{"compound": "CuPd5Sc4", "space_group": "P4/mmm", "method": "r2SCAN", "energy width ΔE of the hyperbolic window [eV]": 0.00, "mean ε2 over 800–2500 nm (interband only, no Drude term)": 20}
{"compound": "SrY3", "space_group": "P-6m2", "method": "r2SCAN", "energy width ΔE of the hyperbolic window [eV]": 0.00, "mean ε2 over 800–2500 nm (interband only, no Drude term)": 27}
{"compound": "CoCu2Sc4Zn", "space_group": "R-3m", "method": "r2SCAN", "energy width ΔE of the hyperbolic window [eV]": 0.00, "mean ε2 over 800–2500 nm (interband only, no Drude term)": 29}
{"compound": "Ca2Rh3PtSi4", "space_group": "P-4m2", "method": "r2SCAN", "energy width ΔE of the hyperbolic window [eV]": 0.00, "mean ε2 over 800–2500 nm (interband only, no Drude term)": 47}
{"compound": "BaPdZnGa2", "space_group": "I-4m2", "method": "r2SCAN", "energy width ΔE of the hyperbolic window [eV]": 0.00, "mean ε2 over 800–2500 nm (interband only, no Drude term)": 32}
{"compound": "Hf3IrGa3", "space_group": "Cmcm", "method": "r2SCAN", "energy width ΔE of the hyperbolic window [eV]": 0.00, "mean ε2 over 800–2500 nm (interband only, no Drude term)": 37}
{"compound": "CaIn2SnTe4", "space_group": "P2/m", "method": "r2SCAN+rVV10", "energy width ΔE of the hyperbolic window [eV]": 0.00, "mean ε2 over 800–2500 nm (interband only, no Drude term)": 13}
{"compound": "Fe5Sn", "space_group": "Cmmm", "method": "r2SCAN", "energy width ΔE of the hyperbolic window [eV]": 0.00, "mean ε2 over 800–2500 nm (interband only, no Drude term)": 26}
{"compound": "Ga2IrTi", "space_group": "Cmcm", "method": "r2SCAN", "energy width ΔE of the hyperbolic window [eV]": 0.00, "mean ε2 over 800–2500 nm (interband only, no Drude term)": 35}
{"compound": "Hf2MgPt3", "space_group": "Imma", "method": "r2SCAN", "energy width ΔE of the hyperbolic window [eV]": 0.00, "mean ε2 over 800–2500 nm (interband only, no Drude term)": 39}
{"compound": "SrPd2GaAs", "space_group": "P4/nmm", "method": "r2SCAN", "energy width ΔE of the hyperbolic window [eV]": 0.00, "mean ε2 over 800–2500 nm (interband only, no Drude term)": 29}
{"compound": "ScPd2Ga2", "space_group": "Pmmn", "method": "r2SCAN", "energy width ΔE of the hyperbolic window [eV]": 0.00, "mean ε2 over 800–2500 nm (interband only, no Drude term)": 35}
{"compound": "Sc3Th5", "space_group": "P4/mmm", "method": "r2SCAN", "energy width ΔE of the hyperbolic window [eV]": 0.00, "mean ε2 over 800–2500 nm (interband only, no Drude term)": 78}
{"compound": "Yb2PdGe6", "space_group": "Amm2", "method": "r2SCAN", "energy width ΔE of the hyperbolic window [eV]": 0.00, "mean ε2 over 800–2500 nm (interband only, no Drude term)": 49}
{"compound": "Ca2IrRh3Sn4", "space_group": "P-4m2", "method": "r2SCAN", "energy width ΔE of the hyperbolic window [eV]": 0.00, "mean ε2 over 800–2500 nm (interband only, no Drude term)": 41}
{"compound": "MoNb4Ti4", "space_group": "I4/mmm", "method": "r2SCAN", "energy width ΔE of the hyperbolic window [eV]": 0.00, "mean ε2 over 800–2500 nm (interband only, no Drude term)": 67}